Relaxed structures from a DFT study of the reaction MoOF4* → MoOF3* + F* on Mo(110) precovered with 7.1 CH3 per nm²

They can include metastable forms and reference structures, such as a clean host or a free molecule. Learned potentials proposed many of the starting structures, and made any amorphous part.

A slab (C8H24Mo64), relaxed in rev-vdW-DF2 with the first 32 atoms held:
96
Lattice="10.9074 0 0 -3.6358 10.2836 0 0 0 22.5" pbc="T T F"
Mo 0 0 6
Mo 2.727 0 6
Mo 5.454 0 6
Mo 8.181 0 6
Mo -0.909 2.571 6
Mo 1.818 2.571 6
Mo 4.545 2.571 6
Mo 7.272 2.571 6
Mo -1.818 5.142 6
Mo 0.909 5.142 6
Mo 3.636 5.142 6
Mo 6.363 5.142 6
Mo -2.727 7.713 6
Mo 0 7.713 6
Mo 2.727 7.713 6
Mo 5.454 7.713 6
Mo 0.909 1.285 8.226
Mo 3.636 1.285 8.226
Mo 6.363 1.285 8.226
Mo 9.089 1.285 8.226
Mo 0 3.856 8.226
Mo 2.727 3.856 8.226
Mo 5.454 3.856 8.226
Mo 8.181 3.856 8.226
Mo -0.909 6.427 8.226
Mo 1.818 6.427 8.226
Mo 4.545 6.427 8.226
Mo 7.272 6.427 8.226
Mo -1.818 8.998 8.226
Mo 0.909 8.998 8.226
Mo 3.636 8.998 8.226
Mo 6.363 8.998 8.226
Mo 10.899 0.014 10.445
Mo 7.249 2.57 10.443
Mo -1.812 5.125 10.45
Mo 0.003 7.696 10.404
Mo 5.442 7.726 10.427
Mo 1.814 10.273 10.435
Mo 2.723 0.017 10.493
Mo 8.174 0.024 10.466
Mo 4.581 2.546 10.491
Mo -0.899 2.567 10.48
Mo 1.825 2.569 10.49
Mo 0.907 5.141 10.48
Mo 3.658 5.132 10.485
Mo 6.333 5.15 10.487
Mo 2.744 7.712 10.463
Mo 8.175 7.715 10.454
Mo 2.789 3.851 12.539
Mo 9.102 1.296 12.595
Mo 8.235 3.912 12.567
Mo -0.974 6.439 12.615
Mo 1.769 6.408 12.594
Mo 7.22 6.513 12.561
Mo -1.78 8.936 12.568
Mo 0.891 8.957 12.597
Mo 3.649 8.974 12.564
Mo 6.449 9.048 12.594
Mo 3.609 1.221 12.731
Mo 0.94 1.3 12.736
Mo 6.34 1.319 12.726
Mo -0.005 3.904 12.711
Mo 5.485 3.862 12.785
Mo 4.593 6.481 12.785
C 4.911 0.064 14.404
C 10.114 0.329 14.399
C 1.738 4.744 14.352
C -1.367 4.82 14.386
H 8.446 4.624 14.574
C 4.079 7.984 14.612
H 1.116 9.236 14.632
H 5.977 0.201 14.697
C 2.214 1.474 14.688
H 7.19 1.809 14.729
C 6.457 2.66 14.669
C 4.983 5.286 14.686
H 1.728 5.817 14.708
H -1.268 5.928 14.657
H 3.904 9.1 14.676
H 6.4 9.517 14.679
H 9.198 0.802 14.845
H 4.896 4.182 14.833
H 2.63 4.282 14.827
H 3.124 2.06 14.927
H 0.886 4.273 14.874
H 0.048 0.682 15.009
H 1.412 2.154 15.028
H 7.044 3.483 15.094
H 4.342 0.553 15.206
H -0.883 4.316 15.24
H 4.098 5.64 15.231
H 5.879 5.602 15.249
H 3.246 7.537 15.177
H 5.008 7.855 15.185
H 2.207 0.567 15.314
H 5.649 2.438 15.387
